Computed values

Crystal  Space group  Case  expt.  Theory  Remark  Result
calcium cadmium fluoride CaCdF4  P4/mmm  -  -  r2SCAN+rVV10  -  lowest zone-center optical phonon frequency 131 cm⁻¹; highest optical phonon frequency for q → 0 including the nonanalytic term 452 cm⁻¹
lithium copper fluoride Li3CuF6  R-3  -  -  HSE06 hybrid DFT  with a line 96% as strong at 319 cm⁻¹  wavenumber of the most intense infrared band calculated with HSE06 494 cm⁻¹
strontium yttrium selenide SrY2Se4  Pnma  -  -  r2SCAN+rVV10  -  average volume per atom 27.5 Å3/atom
Na2KAsO4  I-42m  -  -  r2SCAN meta-GGA  -  total magnetic moment per atom 0.00 μB/atom
lanthanum yttrium germanide LaY2Ge4  Immm  (112) slab  -  r2SCAN meta-GGA  -  work function Φ 3.73 eV
Hf2NbAl  Cmcm  -  -  r2SCAN meta-GGA  -  G 52 GPa; E 137 GPa
GaCd2CuSe2S2  Cm  -  -  HSE06 hybrid DFT  -  calculated minimum direct band gap 0.77 eV
Ti8Rh7Al15 intermetallic  Imm2  -  -  r2SCAN meta-GGA  -  second-largest principal plasma energy ħω_p as a fraction of the largest 0.91; fraction of incident solar radiation absorbed by a flat surface 47 %; luminous transmittance in daylight (10 nm film) 27 %; localised surface plasmon Q factor (−ε1/ε2) for 633 nm light 0.00; optical reflectance for 633 nm light 50 %; polarization contrast in reflectance at 633 nm 2 points
barium aluminum oxide Ba5Al6O14  Cmc21  -  -  r2SCAN meta-GGA  -  total magnetic moment per atom 0.00 μB/atom
ordered Hf0.5Zr0.5Tc  Fm-3m  -  -  derived from Eliashberg theory (on r2SCAN's linear response, with PBEsol's spin-orbit correction)  -  depairing current density Jd of the defect-free crystal 4.25 MA/cm²
cerium magnesium nitride Ce4MgN5  I4/m  -  -  r2SCAN meta-GGA  -  volumetric mass density 6.99 g cm⁻³; E_hull (compound itself excluded from the hull) 68 meV per atom; atomization energy per atom 5.63 eV per atom; density of states at the Fermi energy 0.88 per eV per atom
niobium boride Nb3B2  P-3m1  -  Nb3B2 (P4/mbm): density 8 g/cm³ (X-ray)  r2SCAN+rVV10  -  volumetric mass density 7.22 g cm⁻³; E_hull (compound itself excluded from the hull) 294 meV per atom; atomization energy per atom 7.02 eV per atom; density of states at the Fermi energy 0.61 per eV per atom
Sc3MoN4  I-43m  -  -  r2SCAN meta-GGA  -  G 171 GPa; E 415 GPa
ordered Cd0.25Zn0.75S  I-42m  -  -  r2SCAN+rVV10  -  ΔEf -0.92 eV per atom
BaBS3  P21/c  temperature: 300  -  r2SCAN meta-GGA  -  κL,c(300 K) from DFT (r2SCAN) + phonon BTE 0.78 W m-1 K-1
CaGeN  C2/m  temperature: 300  -  Boltzmann equation in r2SCAN  without scattering by electrons  average κL at 300 K (BTE, r2SCAN) 4.66 W m-1 K-1; κ_lat along the lowest-conductivity axis (T = 300 K, r²SCAN) 3.20 W m-1 K-1; κph anisotropy ratio (max/min, 300 K, r2SCAN-BTE) 1.96